Calculated properties

Task: estimate the GGA-PBEsol result for Ti on Ta's site at the ⟨100⟩ edge dislocation in Ta (Im-3m) (Burgers vector ⟨100⟩, line along ⟨011⟩, glide plane (011), one defect per 9.3 Å of line) (remark: the same calculation in r2SCAN missed its lab check).
Answer: defect–dislocation binding energy, positive for attraction 0.62 eV

Q: What does r2SCAN meta-GGA give for Li interstitial at the In core of the perfect 60° dislocation in InP (F-43m) (Burgers vector 1/2⟨110⟩, line along ⟨110⟩, glide plane (111), core structure: glide set, with a 5/7 ring and a single period, one defect per 16.7 Å of line) (remark: this method missed its lab check in Si; only the best place tried, as it's hardly bound or is repelled; includes the potential of a charged line, which depends on the cell)?
A: The E_b to the dislocation (q = +1, E_b > 0 attractive) is -0.01 eV.